Calculated properties

monoclinic In2Al2P2SbAs (space group Pm) | DFT-PBE (remark: doubtful: it includes the strain energy of another functional's geometry) | mixing energy relative to InAlPAs and InAlPSb in the Pm structure -7.239 meV atom⁻¹
monoclinic In4Al4P4Sb3As (space group Cm) | B3LYP (remark: doubtful: it includes the strain energy of another functional's geometry) | mixing energy relative to InAlPAs and InAlPSb in the Pm structure -5.237 meV atom⁻¹